{"formula": "Ba6In5N", "sg": "R-3c", "case": "(10-11) surface, ending in In over In, Ba, BaIn (out of Ba2In) and Ba and, on the other side, ending in Ba (out of Ba2In) over Ba and N", "xc": "r2SCAN", "average surface energy of the two slab faces [J m-2]": 0.58, "mean direction-averaged surface stress (tensile positive) [N/m]": 0.3}
{"formula": "Pd5Ga3", "sg": "Pbam", "case": "(010) surface, terminated by half a layer of Pd over Ga and, on the other side, terminated by half a layer of Pd over PdGa", "xc": "r2SCAN", "average surface energy of the two slab faces [J m-2]": 1.42, "mean direction-averaged surface stress (tensile positive) [N/m]": 1.3}